r²SCAN+rVV10 predicts that the band of the symmetric Si-Cl stretch of Cl bonded to Si (one mode per cell) at the reacting site after the step SiH2Cl2(g) → SiHCl2* + H* (at neighbouring atoms of two dimers in one row (bare Ge and bare Ge)) on bare silicon (001) surface with a 2×1 reconstruction (cell covering 2.4 square nanometres) (remark: the product may have lower forms) has a wave number (harmonic) of 512 cm^-1 and a harmonic vibrational frequency upon H-to-D isotopic substitution of 499 cm^-1. rev-vdW-DF2 predicts that the band of the C-O stretch of CO bonded to Mo (the higher in wavenumber of 2 such; one mode per cell) at the reacting site after the step Mo(CO)6 → Mo(CO)5* + CO on α-cristobalite SiO₂(101) surface with 4.9 single silanol groups per nm² (cell covering 1.6 square nanometres) (remark: such values missed their lab check in r2SCAN+rVV10; the product may have lower forms) has a wave number (harmonic) of 2075 cm^-1. DFT-PBEsol predicts that the band of the torsion of OH bonded to Hf (one mode per cell) at the reacting site before the step O-H* + HfBr4 → O-HfBr3* + HBr on hydroxylated m-HfO₂(1̄11) (2.3 terminal OH and 2.3 μ-OH per nm²) (cell covering 1.3 square nanometres) (remark: such values missed their lab check in r2SCAN+rVV10) has a wave number (harmonic) of 538 cm^-1. r²SCAN+rVV10 gives the band of the symmetric C-H stretch of CH3 bonded to O (3 modes per cell) at the reacting site after the step N-H* + Hf(OMe)4 → N-Hf(OMe)3* + MeOH on (0001) face of beta-Si₃N₄ carrying 6.0 NH₂ sites and 6.0 NH sites per nm² (cell covering 1.5 square nanometres) (remark: such values missed their lab check in r2SCAN+rVV10; the product may have lower forms) an ω_harm (intensity-weighted mean) of 2926 cm^-1, an anharmonic wavenumber ν̃_anh (Morse approximation) of 2791 cm^-1 and a harmonic vibrational frequency upon H-to-D isotopic substitution of 2097 cm^-1.